cubic gold(110)/cubic scandium oxide (110) by r2SCAN+rVV10 -> shortest film–substrate distance 2.23 Å, dipole potential step across the interface 1.49 eV
orthorhombic hafnium monosilicide (210)/rhombohedral cadmium cyanamide (01-12) by r2SCAN+rVV10 -> shortest film–substrate distance 2.16 Å, dipole potential step across the interface 0.37 eV
cubic ytterbium(100)/monoclinic hafnium trisulfide (001) by r2SCAN+rVV10 -> shortest film–substrate distance 2.67 Å, dipole potential step across the interface -1.97 eV
hexagonal YGa2(0001)/cubic rubidium selenide (111) by r2SCAN+rVV10 -> shortest film–substrate distance 2.83 Å, dipole potential step across the interface 2.55 eV